Formula	Case	Theory	Result
H-covered Ge(110)	reaction SiH2(g) + H* → SiH3* (insertion in a surface bond) at a surface Ge atom, 1.36 nm² cell	r2SCAN+rVV10	d(Si-Ge) of the new bond, product 2.39 Å; d(Si-H) of the new bond, product 1.48 Å
Si(001)-(2×1)-H surface	reaction Si2H6(g) + H* → SiH3* + SiH4(g) (exchange with a surface group; the two bonds swap partners) at a surface Ge atom next to Ge, 2.36 nm² cell	r2SCAN+rVV10	d(Si-Ge) of the new bond, product 2.37 Å